DFT results

Formula	Symmetry	System	Theory	Remark	Result
monoclinic Y(CN₂)F	P2₁/m	O dopant on a F site, in equilibrium with the phases into which the crystal would decompose	r²SCAN with HSE06 band edges	further charges may be stable	E_f(q = 0, E_F = E_VBM) 2.81 eV; E_f(q = -1, E_F = E_VBM) 3.81 eV
orthorhombic Cd₃TeS₂	Fdd2	Te antisite on the S site, site 8a at 0 0 0.14, in the growth that favours it most	r²SCAN+rVV10 with HSE06 band edges	-	E_form (E_F at midgap) 0.06 eV
tetragonal CrMoO₄F (100) surface	P4/nmm	top layer O, then CrMoO₂F	r²SCAN+U	-	μ_loc (topmost Cr atoms) 2.29 μ_B
monoclinic TiSnO₃	P2₁/m	vanadium dopant on a Ti site	hybrid DFT (HSE06)	-	(+/0) charge transition level above the VBM 0.60 eV; (+/0) charge transition level below the CBM 2.49 eV; (0/-) charge transition level above the VBM 1.77 eV; (0/-) charge transition level below the CBM 1.32 eV; (-/2-) charge transition level above the VBM 2.69 eV; (-/2-) charge transition level below the CBM 0.40 eV
monoclinic Rb₂YScTe₄	P2/m	Mg dopant on an Y site, in the growth that favours it most	r²SCAN+rVV10 with HSE06 band edges	further charges may be stable	E_f(q = 0, E_F = E_VBM) 0.90 eV; E_f(q = -1, E_F = E_VBM) 1.05 eV
cubic GeSi₇	P4̄3m	H interstitial	r²SCAN with HSE06 band edges	-	(+/-) charge transition level above the VBM 0.67 eV; (+/-) charge transition level below the CBM 0.29 eV
trigonal LiInMo₃O₈	P3m1	N dopant on an O site, site 3d at 0.5 0.5 0.32	r²SCAN with HSE06 band edges	-	N_unpaired (q = +1) 0.00; N_unpaired (q = 0) 1; N_unpaired (q = -1) 0.00
monoclinic Ba₃NF₃	P2₁/m	N vacancy	r²SCAN with HSE06 band edges	further charges may be stable	N_unpaired (q = +3) 0.00; N_unpaired (q = +2) 1; N_unpaired (q = +1) 0.00
monoclinic HfO2	P21/c	C on O's site next to Sn on Hf's site	hybrid DFT (HSE06)	the host may rearrange around C_O–Sn_Hf(+6); C_O–Sn_Hf(+6) may not be converged; the host may rearrange around C_O(+6); C_O(+6) may not be converged	association energy for Fermi level at the host's own trapped hole's level (> 0 is attractive) -0.50 eV
Hf2Ni3Rh3	Pmmm	(001) surface, ending in 2 Rh over HfNi	DFT (r2SCAN)	-	work function 4.62 eV
Al2SbAs	P-4m2	O on Sb's site, in the growth that favours it most	r²SCAN+rVV10 with HSE06 band edges	-	E_form (E_F at midgap) 2.61 eV
orthorhombic La₃SbS₆	Cmc2₁	S antisite on the Sb site	r²SCAN+rVV10 with HSE06 band edges	further charges may be stable	(0/-) charge transition level above the VBM 0.71 eV; (0/-) charge transition level below the CBM 1.28 eV